hydroxylated α-Al₂O₃(0001) slab carrying 15.3 bridging OH groups per square nanometer of surface, surface O atom (bonded to H and 2 Al, and to Ti of the adsorbate; donating 2 H bonds to O; 0.1 Å below the adsorbate-free surface's top heavy atom) beside the adsorbed product of the step O-H* + O-TiCl3* → (O)2TiCl2* + HCl (earlier: TiCl4 binds at O-H and loses Cl as HCl), surface coverage 0.73 nm⁻²; HSE06 ΔSCF on r2SCAN+rVV10 geometries (remark: its lab check passed, but had no case like this; the product may have lower forms); core-level O 1s binding energy (from the vacuum level of the adsorbate-free surface, calibrated to one measured line) 535.97 eV; core-level O 1s binding-energy shift (relative to the substrate's own line) 1.81 eV
pristine Ir(111), O atom (bonded to O, and to Ir of the surface; one of 2 alike) of intact adsorbed O2, surface coverage 0.98 nm⁻²; RPBE ΔSCF on r2SCAN+rVV10 geometries; core-level O 1s binding energy (from the Fermi level, calibrated to one measured line) 530.84 eV